Computed values

| crystal | space group | case | theory | remark | result |
|---|---|---|---|---|---|
| TiCr3C2Si2 | P3m1 | Ge substituting for C (next to 3 Cr and 3 Ti), 1 in 8 | PBEsol+DMFT | - | highest long-lived on-site d-electron moment in the paramagnetic (PM) phase 0.527 Bohr magnetons; largest instantaneous d-electron local moment 1.983 Bohr magnetons |
| trigonal Ni2IrSb6 | No. 162 | - | PBEsol+DMFT | - | highest long-lived on-site d-electron moment in the paramagnetic (PM) phase 0.026 Bohr magnetons; largest instantaneous d-electron local moment 0.970 Bohr magnetons; quasiparticle mass enhancement 1.039 |
| rhombohedral Ag6NbTa2 | No. 166 | - | PBEsol+DMFT | - | highest long-lived on-site d-electron moment in the paramagnetic (PM) phase 0.139 Bohr magnetons; largest instantaneous d-electron local moment 1.787 Bohr magnetons; quasiparticle mass enhancement 1.062 |
| tetragonal CoFe6Mn | No. 139 | substitutional Zn impurity at the Fe site (Zn_Fe) (next to 8 Fe), 1 out of 24 | PBEsol+DMFT | - | highest long-lived on-site d-electron moment in the paramagnetic (PM) phase 2.285 Bohr magnetons; largest instantaneous d-electron local moment 2.877 Bohr magnetons |
| (0001)-oriented trigonal CoRu2 surface | No. 164 | 12.6 Å thick | PBEsol+DMFT | - | highest long-lived on-site d-electron moment in the paramagnetic (PM) phase 0.534 Bohr magnetons; largest instantaneous d-electron local moment 1.611 Bohr magnetons; quasiparticle mass enhancement 1.521 |
| triclinic MnAgLi2Cl6 | No. 1 | neutral Ag antisite on the Li site (Ag_Li) (site 2 of 2), 30-atom supercell | PBEsol+DMFT | - | highest long-lived on-site d-electron moment in the paramagnetic (PM) phase 4.223 Bohr magnetons; largest instantaneous d-electron local moment 4.306 Bohr magnetons |
| (100)-oriented tetragonal InCuNi2 surface | No. 139 | 3.8 Å thick | PBEsol+DMFT | - | highest long-lived on-site d-electron moment in the paramagnetic (PM) phase 0.226 Bohr magnetons; largest instantaneous d-electron local moment 0.978 Bohr magnetons; quasiparticle mass enhancement 1.754 |
| tetragonal InZn2Sc3 | No. 123 | substitutional Ti impurity at the Sc site (Ti_Sc) (8-fold site), 1 out of 12 | PBEsol+DMFT | - | highest long-lived on-site d-electron moment in the paramagnetic (PM) phase 0.553 Bohr magnetons; largest instantaneous d-electron local moment 1.825 Bohr magnetons |
| trigonal Mo3TiC2N2 | No. 156 | neutral interstitial H atom (H_i), 32-atom supercell | PBEsol+DMFT | - | highest long-lived on-site d-electron moment in the paramagnetic (PM) phase 0.186 Bohr magnetons; largest instantaneous d-electron local moment 1.729 Bohr magnetons |
| trigonal V2Hf3Se9Te | No. 156 | - | PBEsol+DMFT | - | highest long-lived on-site d-electron moment in the paramagnetic (PM) phase 1.174 Bohr magnetons; largest instantaneous d-electron local moment 2.116 Bohr magnetons |
| stannite-type SnCdCu2Te4 | - | substitutional Mn impurity at the Cu site (Mn_Cu), 25% Mn doping | PBEsol+DMFT | - | highest long-lived on-site d-electron moment in the paramagnetic (PM) phase 4.782 Bohr magnetons; largest instantaneous d-electron local moment 4.806 Bohr magnetons |
| tetragonal VTi3C2N2 | No. 123 | neutral vanadium monovacancy (v_V), 32-atom supercell | PBEsol+DMFT | - | highest long-lived on-site d-electron moment in the paramagnetic (PM) phase 0.242 Bohr magnetons; largest instantaneous d-electron local moment 1.730 Bohr magnetons |
| (100)-oriented orthorhombic H2MnOCl2 surface | No. 62 | 8.9 Å thick | PBEsol+DMFT | - | highest long-lived on-site d-electron moment in the paramagnetic (PM) phase 4.881 Bohr magnetons; largest instantaneous d-electron local moment 4.893 Bohr magnetons |
| orthorhombic copper(II) tantalate | No. 71 | substitutional W impurity at the Ta site (W_Ta), 1 out of 8 | PBEsol+DMFT | - | highest long-lived on-site d-electron moment in the paramagnetic (PM) phase 0.826 Bohr magnetons; largest instantaneous d-electron local moment 0.947 Bohr magnetons |
| (100)-oriented orthorhombic MnInF3 surface | No. 40 | 6.1 Å thick | PBEsol+DMFT | not the ground state | highest long-lived on-site d-electron moment in the paramagnetic (PM) phase 4.903 Bohr magnetons; largest instantaneous d-electron local moment 4.913 Bohr magnetons |
| trigonal NiIr7Fe4 | No. 164 | substitutional Zn impurity at the Fe site (Zn_Fe) (site 2 of 2), 25% Zn doping | PBEsol+DMFT | - | highest long-lived on-site d-electron moment in the paramagnetic (PM) phase 1.638 Bohr magnetons; largest instantaneous d-electron local moment 2.327 Bohr magnetons |